Compound  Symmetry  Functional  Energy of formation [eV/atom]
orthorhombic SrGa₂O₄  Cmcm  r2SCAN meta-GGA  -2.3
Cs2LiSbS4  I-42m  r2SCAN+rVV10  -1.0
orthorhombic Na₂MnI₂Br₂  Cmmm  r2SCAN+U  -1.4
cubic ZrVO₃(PO₄)  P2₁3  r2SCAN meta-GGA  -2.9